The initial uptake of bis(tert-butylimido)bis(dimethylamido)molybdenum after the inhibitor 3-hexyne (100 Pa; a layer with a one-molecule gap in each cell wherever it stays) on clean TiN(100) versus amorphous Al2O3 with a surface OH density of 7.2 per nm² (precursor at 10 Pa) was studied in transition-state theory on optB88-vdW//r2SCAN+rVV10 (no better than guessing on published processes) (remark: r2SCAN+rVV10 missed its lab check on sticking probabilities; first steps on ideal surfaces, not a film's selectivity; one patch of a glass that a learned potential made; the limits are for a further step that takes 1 s or no time; the slab has a lower form; this approach missed its lab check on selectivity; uptake on TiN(100) is rough), where its lower bound on log₁₀(r_TiN(100)/r_Al2O3) at 150 °C equals -17.0, its lower bound on log₁₀(r_TiN(100)/r_Al2O3) at 250 °C equals -18.2, its lower bound on log₁₀(r_TiN(100)/r_Al2O3) at 350 °C equals -18.8, its upper end of the estimated range of log10 of the TiN(100)-to-Al2O3 uptake rate ratio at 150 °C equals -14.6, its upper end of the estimated range of log10 of the TiN(100)-to-Al2O3 uptake rate ratio at 250 °C equals -14.0 and its upper end of the estimated range of log10 of the TiN(100)-to-Al2O3 uptake rate ratio at 350 °C equals -13.3.